First-principles data

| compound | space group | functional | remark | E_mix (ref. Y₃SbO₆ and Y₃LaO₆, both R-3) [meV per atom] |
|---|---|---|---|---|
| Y6LaSbO12 | R-3 | SevenNet-0 (machine-learned potential) | doubtful: the cell and its end members may not have kept one structure | 8.608 |